Simulation summary

| compound | space group | method | DOS at EF [per eV per atom] |
|---|---|---|---|
| monoclinic calcium manganese nitride CaMn3N3 | P21/m, no. 11 | r²SCAN | 0.25 |
| tetragonal Ca-Mn-Pt-Ga compound Ca2MnPt4Ga3 | P-4m2, no. 115 | r²SCAN | 0.34 |
| orthorhombic Sc-Hf-Pt compound Sc5HfPt6 | Immm, no. 71 | r²SCAN | 0.65 |
| hexagonal La-Fe-Ni compound LaFeNi4 | P-6m2, no. 187 | r²SCAN | 0.66 |
| Ca2CoSn2 | C2/m | r²SCAN | 0.45 |
| monoclinic Y-Au-Sn compound Y2AuSn | P21/m, no. 11 | r²SCAN | 0.77 |
| tetragonal Fe-Ir-Ga compound FeIr4Ga3 | P4/mmm, no. 123 | r²SCAN | 0.48 |
| tetragonal Sc-Mg-Rh-In compound ScMg2Rh4In | P4/mmm, no. 123 | r²SCAN | 0.36 |
| hexagonal Hf4GePN2 | P-6m2, no. 187 | r²SCAN | 0.24 |
| orthorhombic titanium niobium germanide Ti2Nb3Ge3 | Cmcm, no. 63 | r²SCAN | 0.73 |
| orthorhombic Cr-Mn-Al compound CrMn6Al5 | Cmmm, no. 65 | r²SCAN | 0.49 |
| tetragonal zirconium iron ruthenium boride Zr2FeRu5B2 | P4/mbm, no. 127 | r²SCAN | 0.43 |
| orthorhombic Cu-Au-Zn compound Cu2AuZn5 | Fmmm, no. 69 | r²SCAN | 0.22 |
| orthorhombic Pd-Zn compound Pd13Zn3 | Amm2, no. 38 | r²SCAN | 0.94 |
| CuSnSb2 | I-42d | r²SCAN+rVV10 | 0.53 |
| Ni2InSn2 | Pmmn | r²SCAN | 0.29 |
| orthorhombic Ti-Co-Al compound TiCo3Al2 | Cmmm, no. 65 | r²SCAN | 0.27 |
| monoclinic MnCl6F2 | C2/m, no. 12 | r²SCAN+rVV10 | 0.39 |
| Mn6GaAl | P4/mmm | r²SCAN | 0.67 |
| Ce6Ni6P17 | I-43m | r²SCAN | 0.42 |
| rhombohedral strontium bismuth arsenide SrBi2As2 | R-3m, no. 166 | r²SCAN+rVV10 | 0.30 |
| hexagonal Ca-Sc-Zn compound CaSc2Zn6 | P6/mmm, no. 191 | r²SCAN | 0.51 |
| tetragonal Hf-Mo-Ga compound Hf2MoGa | P4/mmm, no. 123 | r²SCAN | 0.52 |
| orthorhombic hafnium cobalt silicide Hf2Co3Si5 | Cmc21, no. 36 | r²SCAN | 0.27 |